First-principles data

We ran r2SCAN+rVV10 on a gain peak (mostly the symmetric stretch of H bonded to Mo and Si) in the infrared difference spectrum (after less before, reacting groups only, field normal to the surface, 20 cm-1 line width) of the step Si2H6 → SiH3* + SiH3* on Mo(110) (clean) (1.1 nm² cell) (remark: not checked against measurements; the product may have lower forms) and found that its increase in infrared intensity per cell (equivalent single line of the same height) is 34 km/mol.
When a surface Ti atom (bonded to 6 O; 1.4 Å below the adsorbate-free surface's top heavy atom) beside intact adsorbed HfCl4 on (001)-oriented anatase TiO2 after surface hydroxylation (4.7 × 10¹⁴ terminal OH groups/cm²) (coverage 0.78 per nm²) is calculated with PBEsol ΔSCF on r2SCAN+rVV10 geometries (remark: its lab check passed, but had no case like this; the real surface's full reconstruction is left out; less sure for a transition metal in a compound), the Ti 2p3/2 binding energy shift relative to the substrate peak is -0.37 eV.
When a free-standing (112) film of 8 cation layers cut from tetragonal (P42/nmc) HfO2 (indexed on a 3.6 × 3.6 × 5.2 Å cell, with 3 HCl taken up on each face per 36 Å² cell) is calculated with r2SCAN+rVV10 (remark: not checked against measurements; it may have no barrier to the lower form; sensitive to the arrangement of H; only metastable), the mean bond length of Cl bound to 1 cation (at the face with the lower vacuum level) is 2.50 Å, the mean Bader charge of Cl bound to 1 cation (at the face with the lower vacuum level) is -0.66 e, the mean bond distance from Cl to its 2 nearest-neighbor cations at the surface where the vacuum level is lower is 2.63 Å, the average Bader charge QB of chlorine with 2 neighbouring cations at the face where the vacuum level is lower is -0.69 e, the mean bond distance from O to its 3 nearest-neighbor cations at the surface where the vacuum level is lower is 2.08 Å and the average Bader charge QB of oxygen with 3 neighbouring cations at the face where the vacuum level is lower is -1.29 e.
We ran r2SCAN on Si diffusion along the Σ5 (001) twist grain boundary in bcc W (remark: this method missed its lab check) and found that its Si interstitial/interstitialcy migration energy, [310] direction is 1.89 eV and its Si interstitial/interstitialcy migration energy, [-130] direction is 1.89 eV.